Simulation summary

- Na8Tl7Ni8GeF48 (C2), (111) surface: r²SCAN (remark: may be polar) surface energy 0.5 J/m²
- hexagonal SnY4N3 (P63/mmc), (21-30) slab: r2SCAN+rVV10 (remark: perhaps lowered by a distortion) surface energy 1.6 J/m²
- monoclinic Nb2Ti2C3 (C2/m), (31-1) slab: r²SCAN surface energy 2.0 J/m²
- tetragonal NbHf2Ge2 (P4/mbm), (100) slab: r²SCAN surface energy 2.2 J/m²
- monoclinic Hf3Sr2O8 (C2/m), (100) slab: r2SCAN+rVV10 surface energy 1.0 J/m²
- tetragonal Ta2Te (P4/nmm), (001) slab: r2SCAN+D4 surface energy 0.2 J/m²
- rhombohedral TaZrC2 (R-3m), (10-14) slab: r²SCAN surface energy 1.7 J/m²
- Sr2Rh3Cu (R-3m), (02-21) surface: r²SCAN surface energy 1.2 J/m²
- cubic PaNaO3 (Pm-3m), (100) slab: r2SCAN+rVV10 (remark: may be polar) surface energy 1.6 J/m²
- rhombohedral Ga2Co15Sm2 (R-3m), (01-12) slab: r²SCAN surface energy 1.9 J/m²
- Sb2TeSe2 (R3m), (01-18) surface: r2SCAN+rVV10 surface energy 0.3 J/m²
- L21 InCu2Ce, (331) slab: r²SCAN surface energy 1.2 J/m²
- tetragonal MgAg2GeSe4 (I-4), (103) slab: r2SCAN+rVV10 (remark: perhaps lowered by a distortion) surface energy 0.6 J/m²
- tetragonal GaBe2CuTe4 (I-42m), (102) slab: r2SCAN+rVV10 surface energy 0.5 J/m²
- Sr3Mg2In9 (Immm), (103) surface: r²SCAN surface energy 0.7 J/m²
- tetragonal barium tantalum oxynitride (P4/mmm), (112) slab: r²SCAN surface energy 1.2 J/m²
- tetragonal Au2AgCu (P4/mmm), (001) slab: r²SCAN surface energy 1.1 J/m²
- triclinic Al7MnGd8O24 (P-1), (021) slab: r²SCAN surface energy 1.4 J/m²
- monoclinic Sc4SbTe4 (C2/m), (001) slab: r2SCAN+rVV10 surface energy 0.5 J/m²
- orthorhombic Sc5SbSe4 (Immm), (011) slab: r2SCAN+rVV10 surface energy 0.8 J/m²
- tetragonal Cu2AgSbTe4 (I-42m), (114) slab: r2SCAN+rVV10 surface energy 0.4 J/m²
- orthorhombic Ga9Pd2Ca3 (Immm), (013) slab: r2SCAN+rVV10 surface energy 1.2 J/m²
- hexagonal InY3 (P63/mmc), (10-11) slab: GGA-PBEsol surface energy 1.2 J/m²
- CaY5 (Cm), (001) surface: LDA surface energy 0.9 J/m²
- monoclinic tetraarsenic tetraselenide (P21/c), (010) slab: r2SCAN+rVV10 surface energy 0.2 J/m²
- orthorhombic InBiTe (Pnma), (201) slab: r²SCAN (remark: may be polar) surface energy 0.4 J/m²
- tetragonal copper magnesium tin sulfide (I-42m), (001) slab: r²SCAN (remark: may be polar) surface energy 1.1 J/m²
- trigonal RbGeIO6 (P312), (0001) slab: r²SCAN surface energy 0.4 J/m²
- orthorhombic MoWNb (Fmm2), (113) slab: r²SCAN surface energy 3.0 J/m²
- alpha-LiFeO2-type lithium indium oxide, (001) slab: r2SCAN+rVV10 surface energy 1.1 J/m²
- NaCu5Br12 (P-1), (-112) surface: r2SCAN+rVV10 surface energy 0.2 J/m²
- L21 InNi2Sc, (331) slab, spin-unpolarized: r²SCAN surface energy 1.6 J/m²